| compound | symmetry | functional | result |
|---|---|---|---|
| tetragonal F6 Li2 Pd1 | P4_2/mnm, #136 | r²SCAN+SOC | r2SCAN band gap with spin-orbit coupling 2.48 eV |
| CuMn5(PO4)6 | P1 | r²SCAN+U | average partial charge on copper by Bader partitioning 1.42 e; average partial charge on manganese by Bader partitioning 1.94 e; average partial charge on phosphorus by Bader partitioning 3.89 e; average partial charge on oxygen by Bader partitioning -1.44 e |